DFT results

| Formula | Symmetry | System | Theory | Remark | Result |
|---|---|---|---|---|---|
| KIn2TiCl6 | R3 | uniaxial strain ∥ [1-100]: -1% | PET-OMat-S (machine-learned potential) | - | V/N 31.4 Å³ per atom |
| Hf2Ge | I4/mcm | under uniaxial strain of +3% in the [110] direction, other dimensions fixed | DFT-r2SCAN | doubtful | E(ε) − E(0) 13.25 meV/atom |
| H2Mn2O3 | P-3m1 | - | r2SCAN+rVV10 | not the ground state; doubtful | directionally averaged hole effective mass (harmonic mean) 1.470 m_e |
| AuLi4 | I4/m | - | DFT (LDA) | - | elastic modulus C33 58.99 GPa; elastic modulus C44 26.92 GPa; ν (Hill average) 0.315; aggregate compressional wave velocity V_P 3.477 km/s; speed of sound (shear waves, polycrystal) 1.806 km/s; Debye temperature derived from elastic moduli 246.9 K |